Simulation summary

Nb3W2Mo4 (space group P-3m1) by r2SCAN meta-GGA => formation energy -0.10 eV atom⁻¹
Ag<sub>2</sub>HgSiSeS<sub>3</sub> (space group Pc) by r2SCAN meta-GGA => formation energy -0.40 eV atom⁻¹
tetragonal ErB₂C₂ (space group P4/mbm) by r2SCAN meta-GGA => formation energy -0.55 eV atom⁻¹
Mo<sub>24</sub>Si<sub>7</sub>P (space group Im-3) by DFT (PBEsol) => formation energy -0.36 eV atom⁻¹
millerite (NiS) by r2SCAN meta-GGA => formation energy -0.45 eV atom⁻¹; vs experiment: formation enthalpy -82 kJ/mol (millerite, 298.15 K)
MgBe2Se3 (space group Cmc21) by r2SCAN+rVV10 => formation energy -1.08 eV atom⁻¹
In<sub>16</sub>BAs<sub>15</sub> (space group I-43m) by r2SCAN+rVV10 => formation energy -0.26 eV atom⁻¹
Ca<sub>2</sub>CuGe<sub>2</sub> (space group C2/m) by r2SCAN+rVV10 => formation energy -0.62 eV atom⁻¹
V40Si24O (space group C2/m), no spin by r2SCAN meta-GGA => formation energy -0.63 eV atom⁻¹
foordite SnNb<sub>2</sub>O<sub>6</sub> by r2SCAN+rVV10 => formation energy -2.65 eV atom⁻¹
Mg<sub>11</sub>Mn<sub>2</sub>O<sub>13</sub> (space group P-1) by r2SCAN+U => formation energy -2.87 eV atom⁻¹
SrSI (space group C2/m) by r2SCAN+rVV10 => formation energy -1.77 eV atom⁻¹
LiAsO<sub>3</sub> (space group C2/c) by r2SCAN+rVV10 => formation energy -1.72 eV atom⁻¹
BaAgO<sub>2</sub> (space group P4/mmm) by r2SCAN meta-GGA => formation energy -1.62 eV atom⁻¹
Rb<sub>2</sub>CuTaS<sub>4</sub> (space group Fddd) by r2SCAN meta-GGA => formation energy -1.29 eV atom⁻¹
TiTe<sub>7</sub>S<sub>16</sub> (space group R-3m) by HSE06+D3 => formation energy -0.06 eV atom⁻¹
Ta<sub>2</sub>W<sub>5</sub> (space group R-3m) by r2SCAN meta-GGA => formation energy -0.10 eV atom⁻¹
ScTi<sub>2</sub>Al<sub>5</sub> (space group I4/mmm) by r2SCAN meta-GGA => formation energy -0.46 eV atom⁻¹
Hf<sub>5</sub>Sb<sub>3</sub> (space group Pnma) by DFT (PBEsol) => formation energy -0.53 eV atom⁻¹
K<sub>2</sub>S<sub>2</sub>O<sub>6</sub> (space group P321) by r2SCAN meta-GGA => formation energy -1.78 eV atom⁻¹; vs experiment: formation enthalpy -413.6 kcal/mol (trigonal)
Gd<sub>10</sub>S<sub>19</sub> (space group P4<sub>2</sub>/n) by r2SCAN meta-GGA => formation energy -2.05 eV atom⁻¹
Sr<sub>3</sub>Ta<sub>6</sub>Si<sub>4</sub>O<sub>26</sub> (space group P-62m) by r2SCAN meta-GGA => formation energy -3.21 eV atom⁻¹
Ca32Ti7SnN32 (space group P1) by r2SCANh => formation energy -1.29 eV atom⁻¹
Ca5Al2Si3O14 (space group P1) by r2SCAN meta-GGA => formation energy -3.25 eV atom⁻¹